First-principles data

| Compound | System | Method | Remark | E_C − ε(+2/0) with each charge state at its lowest-energy site [eV] |
|---|---|---|---|---|
| an O vacancy in amorphous InGaZnO4 (cooled at 3 K/ps) | mean over samples | r²SCAN | a learned potential made the glass; not checked against measurements; the RPA puts such levels lower in energy; some of its traps are shallow in r2SCAN, and may ionise in a larger cell | -0.40 |